Simulation summary

Calculations on TaCuAu2 (P4mm) with r²SCAN yield an average QTAIM charge of Ta of 1.00 e, an average QTAIM charge of Cu of -0.20 e and an average QTAIM charge of Au of -0.40 e. Calculations on tetragonal CoPd$_2$Pt (P4mm) with r²SCAN yield a product of resistivity and electron mean free path along the least favourable axis of 11.5 ×10⁻¹⁶ Ω m² and a spin polarisation of the current of 17 %.